Calculated properties

Calculations on P substituting for Ni in O1-NiO2 in P-3m1 (1 in 9) with DFT-LDA (remark: doubtful: it includes the strain energy of another functional's geometry) yield a substitution energy of -4.39 eV. Calculations on Zr<sub>Sr</sub> in tetragonal SrHfO<sub>3</sub> in I4/mcm (sublattice concentration 1/8) with MACE-MPA-0 (machine-learned potential) yield a substitution energy of 2.95 eV. With PET-MAD-S 1.6 (machine-learned potential), we obtain for Sn<sub>Al</sub> in orthorhombic HfRhAl in Pnma (sublattice concentration 1/8) a substitution energy of 0.71 eV. Calculations on Bi<sub>Cd</sub> in monoclinic Cu<sub>2</sub>CdSiS<sub>2</sub>Se<sub>2</sub> in C2 (sublattice concentration 1/4) with DFT-LDA (remark: doubtful: it includes the strain energy of another functional's geometry) yield a substitution energy of 2.04 eV.